First-principles data

At the HSE06 hybrid DFT level, Cs2Zn2SbP [Pmmn] (remark: doubtful: it includes the strain energy of another functional's geometry) shows a configurational energy relative to the ordered P-6m2 structure containing 0% unlike pairs of -38.41 meV atom⁻¹. According to SevenNet-0+D3(BJ) (machine-learned potential), monoclinic Mo1 Se4 W1 [Pm] has a configurational energy relative to the ordered P-6m2 structure containing 0% unlike pairs of 2.263 meV atom⁻¹.